Calculated properties

Calculations on BaTa2O6 [P-31m] with r2SCAN yield a ρ_calc of 7.01 g/cm³ and an atomisation energy per atom of 7.12 eV/atom. In the lab, BaTa2O6 (hexagonal, P6/mmm) shows a density of 7.65 g/cm³ (experimental density).